Simulation summary

A random atom in amorphous phase of In-Ga-Zn-O with 3:2:1 cation stoichiometry (defect-free) was studied in r²SCAN ΔSCF (remark: not checked against measurements; a learned potential made the glass), where its mean In 3d core-level binding-energy shift over 16 sites (relative to the In mean in the defect-free film) equals 0.05 eV, its minimum ΔEB(In 3d) over 16 sites, referenced to the mean for In in the defect-free film equals -0.51 eV, its In 3d core-level shift (CLS) from the mean In 3d BE of the defect-free film, maximum across 16 sites equals 0.47 eV, its 1σ scatter in ΔEB(In 3d) over 16 sites equals 0.24 eV, its In 3d core-level shift (CLS) averaged over the 7 sites with 5 O as bonded neighbours and referenced to the mean In binding energy in the defect-free film equals 0.17 eV and its In 3d core-level shift (CLS) averaged over the 8 sites with 6 O as bonded neighbours and referenced to the mean In binding energy in the defect-free film equals -0.08 eV. Within HSE06 ΔSCF on r²SCAN geometries, an In atom (with a share of the trapped electrons; neighbours O at 2.19, 2.22, 2.26, 2.29 and 2.64 Å; nearest metal Ga at 2.66 Å; 1.75 Å from the defect) at an O vacancy (charge 0; the missing O was bonded to 1 In and 2 Ga; nearest metals In at 1.8 Å, Ga at 1.8 Å, Ga at 2.7 Å, Ga at 3.0 Å and In at 3.6 Å) in indium gallium oxide (amorphous, 2 In per 1 Ga) (remark: not checked against measurements; a learned potential made the glass; the structure isn't a minimum in HSE06; it may ionize in a larger cell) is found to have a ΔBE(In 3d) relative to the In mean in the defect-free film of -0.60 eV. An In atom (neighbours O at 2.02, 2.05, 2.06 and 2.10 Å; nearest metal In at 3.20 Å; 2.22 Å from the defect) at an O vacancy (charge +2; the missing O was bonded to 3 In; nearest metals In at 2.2 Å, In at 2.4 Å, In at 2.6 Å, In at 3.0 Å and In at 3.4 Å) in amorphous In₂O₃ was studied in HSE06 ΔSCF on r²SCAN geometries (remark: not checked against measurements; a learned potential made the glass; without the cell's charged background, about 0.2 eV higher per unit of positive charge), where its ΔBE(In 3d) relative to the In mean in the defect-free film equals 0.68 eV. Within LAK ΔSCF on r²SCAN geometries, an In atom (with a share of the trapped electrons; neighbours O at 2.13, 2.18, 2.19, 2.28 and 2.36 Å; nearest metal In at 2.92 Å; 2.16 Å from the defect) at an O vacancy (charge 0; the missing O was bonded to 4 In; nearest metals In at 1.9 Å, In at 2.2 Å, In at 2.3 Å, In at 2.7 Å and In at 3.9 Å) in amorphous phase of In-Ga-Zn-O with 4:1:1 cation stoichiometry (remark: not checked against measurements; a learned potential made the glass) is found to have a ΔBE(In 3d) relative to the In mean in the defect-free film of -0.26 eV.